DFT results

## CdSn2Se2Te (P3m1), biaxial ε_∥ = -1.5%, (0001) plane
PBEsol results
remark: without LO-TO splitting
top optical phonon: 151 cm-1

## GaB2P2Sb (P3m1)
HISS results
remark: without LO-TO splitting
top optical phonon: 759 cm-1

## RbYS2 (P63/mmc)
PET-OMat-S (machine-learned potential) results
remark: without LO-TO splitting
top optical phonon: 300 cm-1

## YCuZn4 (R3m)
SevenNet-l3i5 (machine-learned potential) results
remark: without LO-TO splitting
top optical phonon: 234 cm-1

## SnGe5P6 (Cm), at 3 GPa
r2SCAN+D3(BJ) results
remark: without LO-TO splitting
top optical phonon: 394 cm-1

## Cd3Mg2SeTe4 (R3m)
PBEsol results
remark: without LO-TO splitting
top optical phonon: 276 cm-1

## MnP-type PtSi, biaxial ε_∥ = +3%, (100) plane
SevenNet-l3i5 (machine-learned potential) results
remark: without LO-TO splitting
top optical phonon: 359 cm-1

## PrNiB2 (Amm2)
MACE-MPA-0 (machine-learned potential) results
remark: not the ground state; doubtful: it relaxed to a cell whose proportions differ from the given one's by over 8%; without LO-TO splitting
top optical phonon: 903 cm-1